SiO₂(101) (α-cristobalite, 4.9 single silanols/nm²), band of the antisymmetric C-H stretch of CH3 bonded to C (one mode per cell) at the reacting site after the step Hf-O-H* + ZnEt2 → Hf-O-ZnEt* + C2H6 (earlier: HfCl4 binds at O-H and loses Cl as HCl, then H2O replaces the grafted group's Cl with OH, releasing HCl (three times)), 1.6 nm² cell by rev-vdW-DF2 (remark: the product may have lower forms) => average length of the bonds undergoing the stretching vibration 1.102 Å
monoclinic (P21/c) Hf₀.₅Zr₀.₅O₂ where Sc occupies 6.25% of the cation sites and H occupies 3.12% of the anion sites, stress-free, one quasi-random Hf15Zr15Sc2O62H2 cell by DFT-PBEsol => tr(ε^S)/3 (static, relative) 18.8, smallest principal component of the clamped static dielectric tensor 15.8, intermediate principal low-frequency dielectric constant at constant strain, ionic plus electronic 19.6, maximum principal static dielectric constant, strain-clamped 21.1
ZrB2 (space group P6/mmm), Zn migration by the vacancy mechanism, on Zr's site, paired with a vacancy of Zr by RPBE on r2SCAN geometries (remark: not checked against measurements; activation energies built on it missed their lab check) => migration barrier within the (001) plane 4.34 eV, upper limit on the migration energy for diffusion in all three dimensions 7.86 eV, highest saddle-point energy for solute jumps, relative to the most stable solute–vacancy pair 0.09 eV
Ru (space group P63/mmc), cleavage through a sheet of Rh on Ru sites in the (0001) plane, 3.95 Rh per nm² or 1 per 4 primitive cells of the plane, neutral cell, cut between atomic planes 2.13 Å apart, with Rh in the crystal before cleaving by DFT (r2SCAN) => Rh Bader charge -0.22 e, minimum Rh-Ru distance 2.649 Å
Ir₃Li (space group Imm2, no. 44), (111) top surface, current along [10-1], single crystal with fully diffuse surfaces by r2SCAN + a Boltzmann size-effect model (remark: not checked against measurements; its bulk resistivity comes from a calculation that missed its lab check) => resistivity at 295 K for a film thickness of 5 nm 23.6 μΩ-cm, resistivity at 295 K for a film thickness of 10 nm 19.6 μΩ-cm, resistivity at 295 K for a film thickness of 20 nm 17.3 μΩ-cm
reaction SiF₃(N(CH₃)(SiH₃)) + H₂O → SiH₃(NHCH₃) + SiF₃(OH) in aqueous solution, undissociated molecules at 1 mol/L in pure water, no explicit solvent by PBE0-D3(BJ)/SMD//B3LYP-D4 (remark: checked against only a few measurements) => ΔG at 25 °C -34.2 kJ/mol
amorphous gallium zinc oxide with an atomic Ga:Zn ratio of 2:1, H atom (neighbours Ga at 1.65 Å (which has 4 O), Zn at 1.69 Å (3 O); nearest O at 2.63 and 2.64 Å) at an O vacancy holding one H (charge +1; as H on metal; the missing O was bonded to 2 Ga and 1 Zn; nearest metals Zn at 1.7 Å, Ga at 1.8 Å, Ga at 3.1 Å, Ga at 3.3 Å and Ga at 3.3 Å) by LAK on r2SCAN geometries (remark: such values missed their lab check, which had only other elements; a learned potential made the glass) => ²H quadrupolar coupling constant (C_Q) 0.085 MHz, asymmetry parameter of the nuclear quadrupole interaction 0.26
3C-SiC (space group F4̄3m, no. 216), Pt-for-Si substitution (Pt_Si), 3C polytype, charge +1, spin 1/2, about C1 symmetry by r2SCAN on HSE06 geometries => N↑ − N↓ summed over all C atoms 0.58 electrons, N↑ − N↓ summed over all Pt atoms 0.27 electrons, N↑ − N↓ summed over all Si atoms 0.15 electrons
amorphous In-Zn oxide (In:Zn = 2:1), Zn atom (bonded to 5 O; 3.82 Å from the defect) at interstitial H (charge -1; as a hydroxyl; nearest metals In at 2.4 Å, In at 2.5 Å, In at 2.6 Å, Zn at 2.6 Å and In at 2.9 Å) by LAK on r2SCAN geometries (remark: such values missed their lab check; a learned potential made the glass; the structure isn't a minimum in HSE06; it may ionize in a larger cell; metals trap two of the electrons, and in HSE06 such forms are almost never as stable as charge +1; includes a lasting rearrangement of the glass) => ⁶⁷Zn quadrupolar coupling constant C_Q 27.8 MHz
(011̄2) surface of α-AlF₃ at its hexacoordinate site, reaction Al* + NMe3(g) → Al(NMe3)* at a top Al atom (originally bonded to 6 F), 1.92 nm² cell by RPBE//r2SCAN+rVV10 (remark: not checked against measurements; a state may be metastable) => ligand-uptake reaction energy -0.35 eV
a Ge dangling bond (backed by three O) with As in place of the Ge near the interface of GeO2 on Ge(001), 3.6 Å into the amorphous GeO2 from interface 2 by DFT (r2SCAN) (remark: one site in one model; a nearby site is lower; a lower state of another sort isn't counted; not checked against measurements) => passivation reaction energy (negative if exothermic) exchanging atoms with grey As and Ge (Fermi level at mid-gap of Ge) -0.46 eV
bare zinc-blende ZnS(110), surface Zn atom (bonded to 3 S, and to O of the adsorbate; 0.3 Å below the adsorbate-free surface's top heavy atom; one of 2 alike) beside intact adsorbed MoO2Cl2, coverage 0.82 per nm² by r2SCAN on r2SCAN+rVV10 geometries => Q_Bader of Zn (ground state) 1.00 e, Bader charge on core-ionised Zn, counting the hole's positive charge 1.50 e
hydroxyl-covered anatase TiO₂(001) with a terminal OH density of 4.7 × 10¹⁴ cm⁻², N atom (bonded to C and N, and to Ti of the surface) of intact adsorbed 1,2,4-triazole, coverage 0.78 per nm² by PBEsol ΔSCF on r2SCAN+rVV10 geometries (remark: not checked against measurements; the real surface's full reconstruction is left out) => core-level N 1s binding-energy shift (relative to N bonded to C and N in gaseous triazole) -0.12 eV
pre-reaction complex of the gas-phase oxidative addition RhCl(CO)₂ + PH₃ → RhH(PH₂)Cl(CO)₂, singlet by ωB97M-V//ωB97X-D3(BJ) (remark: not checked against measurements) => enthalpy change from the free reactants at 298 K -142.8 kJ/mol
Al₃Nb (space group I4/mmm, no. 139), vacancy-mediated Sc diffusion, on Al's site, paired with a vacancy of Al by optB86b-vdW on r2SCAN geometries (remark: not checked against measurements) => impurity–vacancy binding energy (positive if attractive) 0.01 eV
Fe impurity at the Σ5 (210)[001] symmetric tilt grain boundary in face-centered cubic Cu, substituting for Cu 1.7 Å from the boundary plane, one solute atom per 0.86 nm² by DFT (r2SCAN) (remark: this method missed its lab check) => ΔE_seg (bulk Cu substitutional reference, negative = exothermic segregation) -0.08 eV
the aqueous conversion of [Cu(NH2OH)3(H2O)3]²⁺ (octahedral, doublet, ligand bound by 1 O on N and 2 amine N, protonated at O on N ×2 and amine N) to [Cu(NH2OH)3(H2O)2]²⁺ (square pyramidal, doublet, ligand bound by 2 O on N and 1 amine N, protonated at O on N and amine N ×2), balanced by liquid water; ligand, in any protonation state: hydroxylamine by PBE0-D3(BJ)/SMD//B3LYP-D4 with no outer waters (remark: not checked against measurements) => standard Gibbs energy difference (products − reactants) at 25 °C 4.2 kJ/mol
unpassivated Al(111) surface, reaction ZnEt2 → ZnEt* + Et* (dissociative adsorption), 1.10 nm² cell by r2SCAN+rVV10 (remark: this method missed its lab check on barriers; no saddle was found; the barrier from the intact adsorbed state is unknown) => activation barrier from the start of the path 0.00 eV
polar Pca2₁ phase of Hf₀.₅Zr₀.₅O₂ with 3.12 cat.% Zn and compensating vacancies on 1.56% of O sites, (111) film at +2% biaxial strain, one quasi-random Zr16Hf15ZnO63 cell, uniform polarization reversal with oxygen crossing the cation planes, through Pbcm by DFT-PBEsol (remark: the same calculation in r2SCAN+rVV10 missed its lab check; real films switch at far lower fields) => forward intrinsic coercive field (maximum-slope estimate from the switching path) 17.2 MV/cm, intrinsic coercive field from max. dE/dP along the path, backward switching 16.4 MV/cm
Ni3Al (space group Pm-3m), L12 structure, in tension along [110], other stresses relaxed by DFT (r2SCAN) => tensile Cauchy stress σ at a strain of 1% 2.48 GPa, tensile Cauchy stress σ at a strain of 2.5% 5.70 GPa, tensile Cauchy stress σ at a strain of 5% 9.85 GPa, tensile Cauchy stress σ at a strain of 6.2% 11.3 GPa, tensile Cauchy stress σ at a strain of 7.5% 12.0 GPa, tensile Cauchy stress σ at a strain of 8% 12.1 GPa
hexagonal GaN, vacancy–Zn defect pair (V_N–Zn_Ga), net spin 0 μB at charge +2 and 1 μB at charge +1 by HISS (remark: one charge is never the lowest (negative U); such barriers missed their lab check, and real ones can be far lower) => classical electron trapping barrier from configuration-coordinate potential energy curves, defect charge +2 before capture 0.70 eV, electron capture barrier from Marcus theory (initial charge state +2) 0.66 eV, Eb,p (classical, CC diagram, q = +1 before capture) 0.07 eV, Marcus barrier for hole capture in charge state +1 0.05 eV
bare (0001)-oriented β-Si₃N₄ surface, O atom (in C4H10AlO; bonded to C and Al, and to Si of the surface) of the adsorbed product of the step AlMe2(OiPr) → AlMe(OiPr)* + Me*, coverage 0.67 per nm² by PBEsol ΔSCF on r2SCAN+rVV10 geometries (remark: not checked against measurements; the surface is metastable, as it has a lower form; the product may have lower forms) => O 1s core-level shift with respect to O bound to C and Al in gaseous dimethylaluminum isopropoxide 1.53 eV
Al₃Ni₂ (space group P3̄m1, no. 164), vacancy-mediated Mg diffusion, on Al's site, paired with a vacancy of Al by PBEsol on r2SCAN geometries (remark: the same calculation in r2SCAN missed its lab check; an upper bound) => activation energy of diffusion at a fixed vacancy concentration 0.57 eV
α-Al2O3 (space group R-3c), C on O's site next to Ge on Al's site, charge 0, C1 symmetry, local vibrational mode: the only one by RPBE at r2SCAN's lattice (remark: its lab check passed, but had no case like this) => harmonic frequency 979 cm^-1
HfZrO4 (space group Pc), Al on Zr's site next to La on Zr's site, polar orthorhombic phase, Hf and Zr in alternate (001) planes, charge -1, spin 1/2, about C1 symmetry, nucleus: O with 2 Zr at 2.06 to 2.15 Å and 1 Hf at 2.13 Å, 2.65 Å from the atom with the most spin by r2SCAN on HSE06 geometries (remark: this charge is never the stable one) => ¹⁷O quadrupolar coupling constant CQ 1.41 MHz, site spin magnetisation (Voronoi-cell integration) 0.042 electrons
reaction ZrCpCl3* → ZrCl3* + (Cp)* on Al-terminated D023-ZrAl3(110) by harmonic transition-state theory on rev-vdW-DF2 (remark: this method missed its lab check on barriers; DFT didn't follow the whole path) => log10 of the rate constant of the forward reaction in s⁻¹ at 200 °C 0.5, log10 of the rate constant of the forward reaction in s⁻¹ at 300 °C 2.8, log10 of the rate constant of the forward reaction in s⁻¹ at 400 °C 4.4, common logarithm of the rate constant of the back reaction in s⁻¹ per site, at 300 °C and unit coverages 5.5, reactive sticking coefficient at 300 °C (log10) -1.8
amorphous indium gallium oxide with an atomic In:Ga ratio of 1:1, O atom (bonded to 3 Ga; 2.84 Å from the defect) at an O vacancy (charge +2; the missing O was bonded to 1 In and 2 Ga; nearest metals Ga at 2.1 Å, In at 2.3 Å, Ga at 2.4 Å, Ga at 3.0 Å and In at 3.5 Å) by LAK on r2SCAN geometries (remark: such values missed their lab check; a learned potential made the glass) => ¹⁷O NMR quadrupolar coupling parameter C_Q 4.70 MHz
amorphous phase of In-Ga-Zn-O with 2:1:3 cation stoichiometry, O atom (bonded to 2 Ga and 1 Zn; to 1 In, 2 Ga and 1 Zn without the defect; 3.49 Å from the defect) at an O vacancy (charge +2; the missing O was bonded to 3 In and 1 Ga; nearest metals In at 2.2 Å, In at 2.3 Å, In at 2.5 Å, Ga at 2.6 Å and Ga at 3.1 Å) by DFT (r2SCAN) (remark: such values missed their lab check; a learned potential made the glass) => ¹⁷O NMR quadrupolar coupling parameter C_Q -3.93 MHz, asymmetry parameter of the nuclear quadrupole interaction 0.81
bare SnO₂(110) in the rutile structure, ordered monolayer of the phosphonic acid C12H27O3P (R-PO(OH)2 → RPO3H* + H*, R = dodecyl, H* on a surface anion), 3.11 molecules per nm², 2 per cell by rev-vdW-DF2 (remark: this kind of calculation missed its lab check; sensitive to the slab's thickness; a proton has passed between the heads, so the equation gives their average form) => height of the monolayer's topmost atom above that of the uncoated surface, excluding hydrogen atoms 10.3 Å
bare (0001) surface of θ-TaN ending in an Ta layer, ordered monolayer of the thiol C8H18S (R-SH → RS* + ½ H2, R = octyl), 3.84 molecules per nm², 2 per cell by rev-vdW-DF2 (remark: not checked against measurements; the uncoated surface has a lower, rebuilt form) => monolayer formation energy per molecule from the uncoated substrate and the vapor (negative values favorable) -3.51 eV, ΔE_rxn per unit area (vs uncoated surface + gas, negative if exothermic) -13.5 eV/nm²
V_Ga close to the coherent Al₀.₂₅Ga₀.₇₅N/GaN(0001) heterointerface, Al₀.₂₅Ga₀.₇₅N strained to GaN, 1.6 Å into the Al0.25Ga0.75N from interface 1, the Ga face, (0001), of GaN against Al0.25Ga0.75N, at a site bonded to 4 N by DFT (r2SCAN) (remark: one site in one model; a metastable level in HSE06; the defect moves or rebonds away from this site; the same calculation in HSE06 missed its lab check) => energy of the +3/+2 transition level relative to the valence-band edge of GaN 0.39 eV
c-In₂O₃, vacancy–N defect pair (V_O–N_O), net spin 1 μB at charge +2 and 0 μB at charge +1, in a metastable form at charge +2 by HISS (remark: one charge is never the lowest (negative U); such values missed their lab check) => reorganization energy in charge state +2, from the optimized geometry of charge state +1 1.10 eV, S (q = +2, from the q = +1 geometry) 43, 1D effective phonon energy ħΩ, charge +2, +2/+1 CCD 22 meV, reorganization energy in charge state +1, from the optimized geometry of charge state +2 1.35 eV, S (q = +1, from the q = +2 geometry) 39, 1D effective phonon energy ħΩ, charge +1, +2/+1 CCD 32 meV